According to PET-OMat-S (machine-learned potential), rhombohedral CoNi2Ge4 (R-3m, No. 166) has a bulk elastic modulus of 130 GPa.

At the PBEsol level, Ag2Zn2F7 (C2/m) shows a bulk elastic modulus of 23 GPa.

At the MACE-MPA-0 (machine-learned potential) level, RuPtCuAl6 (P4mm) shows a bulk elastic modulus of 121 GPa.

According to r2SCAN, hexagonal CaCN2 (P63/mmc, No. 194) has a bulk elastic modulus of 76 GPa.

At the MACE-MPA-0 (machine-learned potential) level, monoclinic V3Fe2 (C2/m, No. 12) shows a bulk elastic modulus of 193 GPa.

At the r2SCAN level, cubic Cr6InP (Pm-3, No. 200) (on the lattice of Cr6AlP) shows a bulk elastic modulus of 305 GPa.

According to PET-OMat-S (machine-learned potential), hexagonal Ni7Pd2 (P-62m, No. 189) has a bulk elastic modulus of 183 GPa.

According to GFN1-xTB (tight binding), rhombohedral Ga7P4As3 (R3m, No. 160) has a bulk elastic modulus of 63 GPa.